* C15H14FNO2 [C2, no. 5]: r2SCAN+rVV10 C 2p orbital occupancy per atom 2.8, VBM-referenced center of mass of the occupied C 2p partial DOS -5.42 eV, H 1s orbital occupancy per atom 0.7, VBM-referenced center of mass of the occupied H 1s partial DOS -6.15 eV, O 2p orbital occupancy per atom 4.4, VBM-referenced center of mass of the occupied O 2p partial DOS -5.01 eV